{"formula": "ScZrSnC", "sg": "P-6m2", "case": "nitrogen atom occupying a carbon lattice site, 1 of 8 replaced", "xc": "rMS-RPBEl", "remark": "doubtful: it includes the strain energy of another functional's geometry", "substitution energy [eV]": -1.71}
{"formula": "zincblende HgTe", "case": "germanium atom occupying a tellurium lattice site, 1 of 27 replaced", "xc": "r²SCAN+D3(BJ)-ATM", "substitution energy [eV]": 1.78}
{"formula": "ordered Sr0.75Ca0.25Al2", "sg": "P3m1", "case": "sodium atom occupying a strontium lattice site (next to 12 Al and 4 Sr), 1 of 9 replaced", "xc": "PET-MAD-S 1.6 (machine-learned potential)", "substitution energy [eV]": 0.79}
{"formula": "Hf4AuGeN2", "sg": "P-6m2", "case": "arsenic atom occupying a gold lattice site, 1 of 4 replaced", "xc": "r²SCAN+SOC", "substitution energy [eV]": -0.11}
{"formula": "coesite (SiO2)", "sg": "C2/c", "case": "magnesium atom occupying a silicon lattice site (site 2 of 2), 1 of 8 replaced", "xc": "r2SCAN", "substitution energy [eV]": 6.83}
{"formula": "B8 AlAs", "case": "lithium atom occupying an aluminum lattice site, 1 of 18 replaced", "xc": "MACE-MPA-0 (machine-learned potential)", "substitution energy [eV]": -0.12}
{"formula": "Sc2AlSi2", "sg": "C2/m", "case": "germanium atom occupying a silicon lattice site, 1 of 12 replaced", "xc": "PBEsol", "substitution energy [eV]": 0.09}
{"formula": "InAu5Sb2", "sg": "P21/m", "case": "Cd substituting for In, 1 in 4", "xc": "PET-OMAD-S (machine-learned potential)", "substitution energy [eV]": 0.20}
{"formula": "A15 V3Sn", "case": "chromium atom occupying a tin lattice site, 1 of 8 replaced", "xc": "PBEsol", "substitution energy [eV]": 0.30}
{"formula": "NiSi2", "sg": "Fm-3m", "case": "Pt substituting for Si, 1 in 32", "xc": "PET-MAD-S 1.6 (machine-learned potential)", "substitution energy [eV]": -1.57}
{"formula": "Sn4Ge2S3Te3", "sg": "Pm", "case": "Sb substituting for Te (next to 6 Sn), 1 in 6", "xc": "N12", "remark": "doubtful: it includes the strain energy of another functional's geometry", "substitution energy [eV]": 0.69}
{"formula": "Sr5Ga9", "sg": "R-3m", "case": "K substituting for Sr (16-fold site), 1 in 10", "xc": "PBEsol", "remark": "doubtful", "substitution energy [eV]": 1.26}
{"formula": "NbVMo2B4", "sg": "Amm2", "case": "gallium atom occupying a boron lattice site (site 1 of 3), 1 of 12 replaced", "xc": "PBEsol", "remark": "doubtful: two programs disagree under PBEsol", "substitution energy [eV]": 2.98}
{"formula": "Y3Au7Ga4", "sg": "P-1", "case": "aluminum atom occupying a gallium lattice site (5-fold site), 1 of 8 replaced", "xc": "PET-MAD-S 1.6 (machine-learned potential)", "substitution energy [eV]": -0.24}
{"formula": "GaBNP", "sg": "Pmc21", "case": "Al substituting for B, 1 in 8", "xc": "PBEsol", "substitution energy [eV]": -0.68}
{"formula": "ScAuGa", "sg": "P31m", "case": "lithium atom occupying a gold lattice site (next to 6 Ga and 3 Sc), 1 of 9 replaced", "xc": "PET-OMat-S (machine-learned potential)", "substitution energy [eV]": 0.75}